compound & symmetry & method & remark & formation energy [eV per atom] \\
\hline
trigonal ZrAgKF$_6$ & P312, no. 149 & rSCAN & doubtful: it includes the strain energy of another functional's geometry & -3.21 \\
orthorhombic ordered MgS$_{0.6}$Se$_{0.2}$Te$_{0.2}$ & Imm2, no. 44 & PET-MAD-S 1.6 (machine-learned potential) & - & -1.49 \\
NbPd2Cu & P4/mmm & DFT (r2SCAN) & - & -0.04 \\
Be2Cd2SeTe3 & Fmm2 & optPBE-vdW & - & -0.43 \\
tetragonal AgPt$_5$ & P4/mmm, no. 123 & RPA@r2SCAN & - & 0.00 \\
Cd2HgZnTe4 & R3m & PET-MAD-S 1.6 (machine-learned potential) & - & -0.48 \\
tetragonal Mo$_2$YSi$_2$C & P4/mmm, no. 123 & hybrid DFT (HSE06) & doubtful: it includes the strain energy of another functional's geometry & -0.49 \\
tetragonal AlHf$_4$ & I4/m, no. 87 & DFT-PBEsol & - & -0.14 \\
CsRbSr2Bi2 & P4mm & vdW-DF3-opt1 & - & -0.78 \\
hexagonal Si$_3$P$_4$ & P6$_3$/m, no. 176 & hybrid DFT (HSE06) & - & 0.06 \\
tetragonal Ga$_2$CuTa & P4/mmm, no. 123 & MS1 & - & -0.23 \\
tetragonal SnZn$_3$SeTe$_3$ & P4/mmm, no. 123 & DFT (r2SCAN) & - & -0.25 \\
TaNb3CN & Cm & DFT-PBEsol & - & -0.69 \\
hexagonal PtY$_3$Mg$_3$Si$_2$ & P-62m, no. 189 & hybrid DFT (HSE06) & doubtful: it includes the strain energy of another functional's geometry & -0.88 \\
MgGeTeO6 & P312 & RPA@r2SCAN & - & -1.86 \\
trigonal ordered In$_{0.25}$Ga$_{0.75}$P$_{0.5}$As$_{0.5}$ & P3m1, no. 156 & DFT (LDA) & doubtful: it includes the strain energy of another functional's geometry & -0.27 \\
monoclinic Sn$_2$LaKO$_6$ & C2/m, no. 12 & hybrid DFT (HSE06) & - & -2.06 \\
Ba4BiTeSBr & I-4m2 & rev-vdW-DF2 & - & -1.79 \\
rhombohedral CdCaO$_2$ & R-3m, no. 166 & WC & doubtful: it includes the strain energy of another functional's geometry & -2.07 \\
MgScPtRh & F-43m & rSCAN & doubtful: it includes the strain energy of another functional's geometry & -1.02 \\
rhombohedral AlInZn$_3$Se$_6$ & R3, no. 146 & r2SCAN+D4 & doubtful: it includes the strain energy of another functional's geometry & -0.84 \\
Mg5Hg2S6Se & Imm2 & hybrid DFT (HSE06) & - & -1.18 \\
monoclinic Ga$_2$AlCd$_3$Sb$_3$Te$_3$ & Cm, no. 8 & DFT (LDA) & doubtful: it includes the strain energy of another functional's geometry & -0.21 \\
Cu2CdGeSTe3 & Cm & hybrid DFT (HSE06) & - & -0.34 \\
Si5C2Ge2Sn & R3m & DFT-PBEsol & - & 0.45 \\
rhombohedral GaW$_2$C & R3m, no. 160 & RPA@r2SCAN & - & 0.07 \\
triclinic ordered Zn$_{1.5}$Hg$_{0.5}$WO$_4$ & P1, no. 1 & DFT (LDA) & - & -1.95 \\
monoclinic AgNi$_4$Sb & C2/m, no. 12 & r2SCAN+rVV10 & - & 0.10 \\
hexagonal Al$_3$Cu$_2$Sc & P6/mmm, no. 191 & RPA@r2SCAN & - & -0.32 \\
Sn2GeSi & C2 & PET-OMat-S (machine-learned potential) & - & 0.08 \\
Zr2AuCd & P4mm & WC & - & -0.34 \\
tetragonal CuZnYSi$_2$ & I-4m2, no. 119 & DFT (LDA) & - & -0.54 \\